First-principles data

Q: What does sX-LDA give for Sr4PbSnS6 (space group C2/m)?
A: The onset of strong absorption (10 per μm) is 2.209 eV, the reflectance at 589 nm is 30.09 %, the refractive index at 589 nm is 3.429, the extinction coefficient at 589 nm is 0.074, the refractive index at 193 nm is 1.396 and the extinction coefficient at 193 nm is 1.274.

Task: estimate the DFT (PBEsol) result for NiTa2O6 (space group P42/mnm).
Answer: onset of strong absorption (10 per μm) 2.708 eV, reflectance at 589 nm 23.00 %, refractive index at 589 nm 2.842, extinction coefficient at 589 nm 0.030, refractive index at 193 nm 1.759 and extinction coefficient at 193 nm 1.463

Q: What does r2SCAN+D3(BJ) give for CO2 (space group P42/mnm) (at p = 2 GPa)?
A: The onset of strong absorption (10 per μm) is 8.305 eV, the reflectance at 589 nm is 5.528 %, the refractive index at 589 nm is 1.615, the extinction coefficient at 589 nm is 0.000, the refractive index at 193 nm is 1.864 and the extinction coefficient at 193 nm is 0.000.
Measurements on CO2 (cubic) at ambient pressure find a refractive index of 1.4 (at 589 nm, solid CO2).

Q: What does DD-RSH-CAM give for SrKAs (space group P4/nmm) (in the unit cell of KSrSb)?
A: The onset of strong absorption (10 per μm) is 2.357 eV, the reflectance at 589 nm is 23.28 %, the refractive index at 589 nm is 2.828, the extinction coefficient at 589 nm is 0.305, the refractive index at 193 nm is 0.775 and the extinction coefficient at 193 nm is 0.888.

Q: What does DFT (PBEsol) give for ordered AgIn0.5Ga0.5O2 (space group P-3m1)?
A: The onset of strong absorption (10 per μm) is 2.942 eV, the reflectance at 589 nm is 21.77 %, the refractive index at 589 nm is 2.749, the extinction coefficient at 589 nm is 0.033, the refractive index at 193 nm is 1.445 and the extinction coefficient at 193 nm is 0.883.

Task: estimate the DFT (r2SCAN) result for IrBO3 (space group R-3c).
Answer: onset of strong absorption (10 per μm) 2.283 eV, reflectance at 589 nm 24.74 %, refractive index at 589 nm 2.973, extinction coefficient at 589 nm 0.131 and refractive index at 193 nm 2.818

Task: estimate the DFT (PBEsol) result for GaNaTe2 (space group P-4m2).
Answer: onset of strong absorption (10 per μm) 2.285 eV, reflectance at 589 nm 27.67 %, refractive index at 589 nm 3.198, extinction coefficient at 589 nm 0.253, refractive index at 193 nm 1.428 and extinction coefficient at 193 nm 2.139

Task: estimate the DFT (r2SCAN) result for AlLuB2O6 (space group R-3) (ε_biax = +1.6% in the (0001) plane).
Answer: onset of strong absorption (10 per μm) 6.865 eV, reflectance at 589 nm 8.204 %, refractive index at 589 nm 1.803, extinction coefficient at 589 nm 0.000, refractive index at 193 nm 2.200 and extinction coefficient at 193 nm 0.017